DFT results

cubic Ni1 Rh2 S4 in Fd-3m by r2SCAN => mean Ni on-site force constant 139 N/m, mean Rh on-site force constant 191 N/m, mean S on-site force constant 168 N/m
rhombohedral scandium sesquisulfide in R-3 by r2SCAN => mean Sc on-site force constant 135 N/m, mean S on-site force constant 117 N/m
orthorhombic Gd2 Hf1 O5 in Pnma by r2SCAN => mean Gd on-site force constant 199 N/m, mean Hf on-site force constant 527 N/m, mean O on-site force constant 190 N/m
hexagonal In1 Ni3 in P6_3/mmc by r2SCAN => mean Ni on-site force constant 124 N/m, mean In on-site force constant 169 N/m
rhombohedral Ba1 Ni4 O8 in R-3m by r2SCAN+U => mean Ba on-site force constant 81 N/m, mean Ni on-site force constant 488 N/m, mean O on-site force constant 239 N/m
tetragonal lithium hexafluoroplatinate(IV) in P4_2/mnm by r2SCAN => mean Li on-site force constant 50 N/m, mean Pt on-site force constant 863 N/m, mean F on-site force constant 161 N/m
orthorhombic Ag2 P1 Se4 in Cmcm by r2SCAN => mean Ag on-site force constant 40 N/m, mean P on-site force constant 233 N/m, mean Se on-site force constant 100 N/m
MnPSe4 in C2/m by r2SCAN+rVV10 => mean Mn on-site force constant 196 N/m, mean P on-site force constant 130 N/m, mean Se on-site force constant 112 N/m
rhombohedral dipotassium magnesium dicarbonate in R-3m by r2SCAN => mean K on-site force constant 61 N/m, mean Mg on-site force constant 140 N/m, mean C on-site force constant 885 N/m, mean O on-site force constant 384 N/m
hexagonal Al5 Co2 in P6_3/mmc by r2SCAN => mean Co on-site force constant 175 N/m, mean Al on-site force constant 147 N/m
rhombohedral K3 O8 Sn1 Tl3 in R-3m by r2SCAN => mean K on-site force constant 50 N/m, mean Tl on-site force constant 202 N/m, mean Sn on-site force constant 360 N/m, mean O on-site force constant 135 N/m
tetragonal Br5 Sn2 Tl1 in I4/mcm by r2SCAN+rVV10 => mean Tl on-site force constant 17 N/m, mean Sn on-site force constant 55 N/m, mean Br on-site force constant 44 N/m
Rb3ZnBr5 in Pnma by r2SCAN+rVV10 => mean Rb on-site force constant 25 N/m, mean Zn on-site force constant 119 N/m, mean Br on-site force constant 51 N/m
marcasite-type nickel diselenide by r2SCAN => mean Ni on-site force constant 96 N/m, mean Se on-site force constant 133 N/m
LaPd2Ga2 in P4/nmm by r2SCAN => mean La on-site force constant 66 N/m, mean Pd on-site force constant 97 N/m, mean Ga on-site force constant 106 N/m
luzonite-type In3GaAs4 in P-43m by r2SCAN+rVV10 => mean In on-site force constant 136 N/m, mean Ga on-site force constant 131 N/m, mean As on-site force constant 158 N/m
TeSe2 in R-3m by r2SCAN+rVV10 => mean Te on-site force constant 93 N/m, mean Se on-site force constant 67 N/m
orthorhombic Ca1 Fe1 O1 Se1 in Cmc2_1 by r2SCAN => mean Ca on-site force constant 95 N/m, mean Fe on-site force constant 162 N/m, mean O on-site force constant 178 N/m, mean Se on-site force constant 94 N/m
monoclinic Ag2 Hg1 S1 Sn1 Te3 in Cm by r2SCAN+rVV10 => mean Ag on-site force constant 53 N/m, mean Hg on-site force constant 57 N/m, mean Sn on-site force constant 155 N/m, mean Te on-site force constant 104 N/m, mean S on-site force constant 112 N/m
monoclinic O9 V3 Zr1 in Cc by r2SCAN+U => mean Zr on-site force constant 283 N/m, mean V on-site force constant 694 N/m, mean O on-site force constant 227 N/m
orthorhombic Hg1 Se2 Zn1 in Pna2_1 by r2SCAN+rVV10 => mean Hg on-site force constant 70 N/m, mean Zn on-site force constant 98 N/m, mean Se on-site force constant 127 N/m
rhombohedral Cr3 Ga1 Te8 Zn2 in R-3m by r2SCAN+rVV10 => mean Zn on-site force constant 78 N/m, mean Ga on-site force constant 73 N/m, mean Cr on-site force constant 143 N/m, mean Te on-site force constant 115 N/m
Bi2CuO4 in I4cm by r2SCAN => mean Bi on-site force constant 233 N/m, mean Cu on-site force constant 246 N/m, mean O on-site force constant 176 N/m
tetragonal Cr1 F6 K1 Rb2 in I4/m by r2SCAN+U => mean Rb on-site force constant 35 N/m, mean K on-site force constant 64 N/m, mean Cr on-site force constant 470 N/m, mean F on-site force constant 105 N/m